Calculated properties

PBE+D3(BJ) predicts that HfZrBr4Cl4 (space group P2) has a HfZrCl8–HfZrBr8 mixing energy (P2 endmembers as reference) of 0.305 meV atom⁻¹.